DFT results

* reaction Ru(C6H6)(tmm)* → Ru(C6H6)* + tmm* on Ru(0001) precovered with 10.1 H per nm², 1.59 nm² cell, tmm: trimethylenemethane: rev-vdW-DF2 (remark: this method missed its lab check on clean surfaces' barriers; the barrier may be too high, as the path starts above the reactants' lowest state; the search may have missed a lower arrangement of the layer; the path may rise further; any barrier to entering the layer is left out; only an estimate, as no saddle converged) apparent activation energy relative to the gas-phase reactant -0.68 eV
* bond-switching model of amorphous SiO₂ at normal density, reaction Si-O + HBr → Si-Br + H-O of one molecule with one Si-O bond, pristine network before the molecule arrives, at one representative 1.6 Å bond from the attacked Si in its SiO4 unit to the leaving O, which bridges 2 Si at 147°: r2SCAN+rVV10 (remark: the glass is a bond-switching model) atoms-in-molecules (AIM) charge on the Si undergoing attack 3.27 e, Bader effective charge of the departing O atom -1.63 e
* 3C-SiC (space group F-43m), Cu on Si's site, 3C polytype, charge -1, spin 1, about C3v symmetry, nucleus: Si with 4 C at 1.84 to 1.90 Å, 3.13 Å from the atom with the most spin, mean of 3 alike: DD-PBE0 on HSE06 geometries site spin magnetisation (Voronoi-cell integration) 0.002 electrons
* hafnium zirconate (space group Pc), W_Hf-La_Zr associate, polar orthorhombic phase, Hf and Zr in alternate (001) planes, charge -2, spin 3/2, about C1 symmetry, nucleus: Zr with 7 O at 2.05 to 2.25 Å, 3.38 Å from the atom with the most spin: PBEsol on HSE06 geometries (remark: hardly checked against measurements for such a metal; the isotropic part lacks core polarization) ⁹¹Zr dipolar hyperfine term T (A∥ = a_iso + 2T) 0.27 MHz
* gallium monoarsenide, Ir_Ga, net spin moment: 1 μB for charge +1, 2 μB for charge 0: DD-r2SCAN (remark: the spin is unsure; such values missed their lab check) relaxation energy in charge state +1, from the equilibrium geometry of charge state 0 0.13 eV, Huang–Rhys factor in charge state +1, starting from the geometry of charge state 0 9.0, 1D effective phonon energy ħΩ, charge +1, +1/0 CCD 13 meV, relaxation energy in charge state 0, from the equilibrium geometry of charge state +1 0.13 eV, Huang–Rhys factor in charge state 0, starting from the geometry of charge state +1 9.1, 1D effective phonon energy ħΩ, charge 0, +1/0 CCD 14 meV
* oxygen vacancy (V_O) close to the interface between amorphous ZrO₂ and amorphous Al₂O₃, z = 5.2 Å into a-Al₂O₃ (z = 0 at interface 1), bonding neighbors: 3 Al: HISS (remark: one site in one model; a nearby site is lower; a lower state of another sort isn't counted; a lower structure may be missing; the same calculation in HSE06 missed its lab check) (+2/0) charge transition level above the VBM of amorphous ZrO₂ 3.20 eV
* baddeleyite (zirconium(IV) oxide), Mg_Zr-C_O associate, -1 charge state, spin-1/2, at the O site with 3 Zr neighbors at an average distance of 2.09 Å, near-C1 symmetry: PBEsol on HSE06 geometries (remark: this charge is never the stable one) combined contribution of all carbon atoms to the net spin magnetisation 0.55 electrons, combined contribution of all magnesium atoms to the net spin magnetisation 0.00 electrons, combined contribution of all oxygen atoms to the net spin magnetisation 0.26 electrons, combined contribution of all zirconium atoms to the net spin magnetisation 0.19 electrons
* reaction Hf(NH2)CpCl3* → HfCp(NH)Cl3* + H* on Hf/N-terminated HfN(100): harmonic transition-state theory on rev-vdW-DF2 (remark: this method missed its lab check on barriers) decadic logarithm of the forward rate coefficient in s⁻¹ at 200 °C 3.1, decadic logarithm of the forward rate coefficient in s⁻¹ at 300 °C 4.7, decadic logarithm of the forward rate coefficient in s⁻¹ at 400 °C 5.9, log10 of the backward rate constant in site⁻¹ s⁻¹ at 300 °C and unit coverages -2.5
* elemental silicon, Ge_Si-Au_Si associate, charge 0, spin 3/2, about C3v symmetry, nucleus: Si with 3 Si at 2.35 Å and 1 Ge at 2.38 Å, 3.96 Å from the atom with the most spin, mean of 3 alike: DD-PBE0 on HSE06 geometries (remark: the ground state is unsure; the isotropic part lacks core polarization) Si-29 contact hyperfine constant -3.13 MHz, ²⁹Si anisotropic hyperfine parameter b (with A∥ = a + 2b) -1.52 MHz
* the aqueous cleavage of the Si-C bond of SiF3-CH=CH2 (a cluster model of a low-k film, as made or after a plasma) by HF2⁻, 3 further explicit waters, etchant at 1 mol/L, associative path: ωB97M-V/SMD//B3LYP-D4 (remark: this method missed its lab check; the change with temperature is unreliable) maximum Gibbs energy rise from the reactants or any minimum to a later transition state at 80 °C 86.8 kJ/mol, log10 k (Eyring, per bond, k in s⁻¹, 80 °C, 1 M etchant) 0.0
* decomposition of adsorbed SiHN(C(CH₃)(NCH₃))(CH₃) to adsorbed SiN(C(CH₃)(NCH₃))(CH₃) and adsorbed H over the Co/Si-terminated (110) surface of CoSi₂: harmonic transition-state theory on r2SCAN+rVV10//rev-vdW-DF2 (remark: the same calculation in rev-vdW-DF2 missed its lab check on barriers) decadic logarithm of the forward rate coefficient in s⁻¹ at 200 °C 5.5, decadic logarithm of the forward rate coefficient in s⁻¹ at 300 °C 6.9, decadic logarithm of the forward rate coefficient in s⁻¹ at 400 °C 7.8, log10 of the backward rate constant in site⁻¹ s⁻¹ at 300 °C and unit coverages 0.4
* vanadium disilicide (space group P6₂22), diffusion of interstitial phosphorus, kick-out of Si by P, highest saddle point for 3D diffusion, P coordinated by 5 Si and 5 V, host Si atoms displaced from their lattice sites: r2SCAN meta-GGA (remark: rough, from a coarse k-mesh) Ω_rel 19.5 Å3
* uncovered (0001) face of cobalt, intact adsorbed trisilylamine, adsorbate coverage of 1.19 per nm²: r2SCAN on r2SCAN+rVV10 geometries (remark: at best metastable, as a reacted form is lower) work function with the adsorbate present 4.42 eV
* zinc-blende GaP (space group F-43m), Cu on Ga's site, charge 0, spin 1, about C3v symmetry, nucleus: Ga with 4 P at 2.36 to 2.38 Å, 3.81 Å from the atom with the most spin, mean of 6 alike: HSE06 hybrid DFT (remark: sensitive to the k-mesh; the isotropic part lacks core polarization) gallium-69 contact hyperfine constant -13.1 MHz, axial hyperfine coupling constant b of ⁶⁹Ga (with A∥ = a + 2b) 3.12 MHz
* adsorbed HCOOH splitting into adsorbed HCO and OH on Rh(111) predosed with 1.3 (Cp) per nm², supercell area of 1.57 nm²: r2SCAN+rVV10//rev-vdW-DF2 (remark: the same calculation in rev-vdW-DF2 missed its lab check on clean surfaces' barriers; any barrier to entering the layer is left out; the slab's lower magnetic state isn't used) apparent activation energy relative to the gas-phase reactant -0.67 eV
* hydroxyl-covered (0001) face of alpha-Al₂O₃ bearing 15.3 bridged OH groups per square nanometre, C atom (in a molecule with no bond to the surface; bonded to H and 2 C; one of 5 alike) of intact adsorbed PhSH, adsorbate coverage of 0.73 per nm²: HSE06 ΔSCF on r2SCAN+rVV10 geometries (remark: not checked against measurements) core-level C 1s binding-energy shift (relative to C bonded to H and 2 C in gaseous PhSH, a mean over 5 such atoms) -0.87 eV